Calculated properties

According to r2SCAN meta-GGA, CeYCo6B4 in P6/mmm, no. 191 (+3% biaxial strain parallel to (0001), zero out-of-plane strain) has a D(E) averaged from about 0.4 eV below to about 0.4 eV above EF of 0.619 states/eV per atom and a mean in-plane stress (negative in compression) of 13.35 GPa.